Simulation summary

Crystal	Space group	Theory	Magnetic moment per atom [Bohr magnetons per atom]
Nb3YC3	P-31m	r2SCAN meta-GGA	0.00